Calculated properties

## Mn7SnN2 (space group P4/mmm)
r2SCAN meta-GGA results
mean Bader effective charge QB of Mn: 0.57 e
mean Bader effective charge QB of Sn: -0.72 e
mean Bader effective charge QB of N: -1.65 e

## BaAgSi (space group P213)
r2SCAN meta-GGA results
mean Bader effective charge QB of Ba: 1.24 e
mean Bader effective charge QB of Ag: -0.68 e
mean Bader effective charge QB of Si: -0.56 e

## Fe2NiAu (space group P4/mmm)
r2SCAN meta-GGA results
mean Bader effective charge QB of Fe: 0.50 e
mean Bader effective charge QB of Ni: -0.03 e
mean Bader effective charge QB of Au: -0.97 e

## Sc6Ga2ON (space group Fm-3m)
r2SCAN meta-GGA results
mean Bader effective charge QB of Sc: 1.41 e
mean Bader effective charge QB of Ga: -2.37 e
mean Bader effective charge QB of O: -1.60 e
mean Bader effective charge QB of N: -2.11 e